First-principles data

crystal & space group & system & theory & magnetic-ion PDOS normalized to the total DOS at the poorer DMFT gap edge (0 when the gap is absent or determined by a wide band) [%] \\
\hline
Ti3VO5 & Cm & double counting: following, bands: r2scan, kelvin: 600 & r2SCAN+DMFT at 600 K & 0.00 \\